Pd5Hg (Cm) by DFT (r2SCAN) → energy of formation -0.08 eV per atom
cubic Sc2CuAl (Fm-3m, cubic) by DFT (r2SCAN) → energy of formation -0.35 eV per atom
BaGdB3C3F (Cmce) by DFT (r2SCAN) → energy of formation -1.08 eV per atom
orthorhombic Al3SbTe2Se (Pca21, orthorhombic) by r²SCAN+rVV10 → energy of formation -0.53 eV per atom